DFT results

Formula  Space group  Functional  Shortest Zn nearest-neighbour distance [angstrom]  Longest center-to-vertex distance in the Zn coordination polyhedron [angstrom]
Au2Sc2Zn3  C2/m  r2SCAN  2.457  2.699
Ca2Sb2Zn  C2/m  r2SCAN  2.686  3.121
zinc antimonate  C2/m  HSE06  2.051  2.051
C6H16ClIN2Zn  C2/c  r²SCAN+D3(BJ)  2.090  2.219
CaCs2S4Zn2  C2/m  HSE06  2.286  2.443
Cd5ZnS2Te4  Cm  HSE06  2.359  2.359